| Formula | Symmetry | System | Theory | Surface energy γ [J m-2] |
|---|---|---|---|---|
| Sb2TeI | R-3m | (0001) surface | r2SCAN+rVV10 | 0.15 |